DFT results

Sc₂V₄Fe₃C₃ [C2/c, No. 15]; r2SCAN; nearest neighbours (V–C) 1.98 Å; nearest neighbours (Sc–C) 2.32 Å; nearest neighbours (Fe–Fe) 2.56 Å
Y2NiPt3In2 [P3m1]; r2SCAN; nearest neighbours (Ni–In) 2.69 Å; nearest neighbours (Pt–In) 2.73 Å; nearest neighbours (Ni–Pt) 2.76 Å; nearest neighbours (Y–Pt) 2.92 Å; nearest neighbours (Y–Ni) 2.94 Å
Rb₃Ba₂NpO₆ [C2/m, No. 12]; r²SCAN+U; nearest neighbours (Np–O) 2.17 Å; nearest neighbours (Ba–O) 2.69 Å; nearest neighbours (Rb–O) 2.85 Å
Ni₂Ru₃Ir₆ [P1̄, No. 2]; r2SCAN; nearest neighbours (Ni–Ir) 2.61 Å; nearest neighbours (Ru–Ir) 2.63 Å; nearest neighbours (Ni–Ru) 2.65 Å
ZrZn₂Ge₂ [Cmcm, No. 63]; r2SCAN; nearest neighbours (Zn–Ge) 2.63 Å; nearest neighbours (Ge–Ge) 2.69 Å; nearest neighbours (Zr–Ge) 2.80 Å
SrNiOS [P4/nmm, No. 129]; r2SCAN; nearest neighbours (Ni–O) 2.09 Å; nearest neighbours (Ni–S) 2.33 Å; nearest neighbours (Sr–S) 2.88 Å
Sc₄Ru₅Al [P4/mmm, No. 123]; r2SCAN; nearest neighbours (Ru–Al) 2.64 Å; nearest neighbours (Sc–Ru) 2.75 Å
La2Ta3Ge4 [P21/c]; r2SCAN; nearest neighbours (Ta–Ge) 2.61 Å; nearest neighbours (La–Ge) 2.97 Å
Pt3Cu4 [R-3]; r2SCAN; nearest neighbours (Cu–Cu) 2.49 Å; nearest neighbours (Pt–Cu) 2.57 Å
YSc₂Pd₄In [R3̄m, No. 166]; r2SCAN; nearest neighbours (Sc–Pd) 2.79 Å; nearest neighbours (Pd–In) 2.83 Å; nearest neighbours (Y–Pd) 2.86 Å
C₃H₆N₆O [P2₁/c, No. 14]; r²SCAN+rVV10; nearest neighbours (C–H) 1.08 Å; nearest neighbours (O–N) 1.22 Å; nearest neighbours (N–N) 1.29 Å; nearest neighbours (C–N) 1.32 Å
Au3SnSb2 [I4/mmm]; r2SCAN; nearest neighbours (Au–Sb) 2.74 Å; nearest neighbours (Au–Sn) 2.84 Å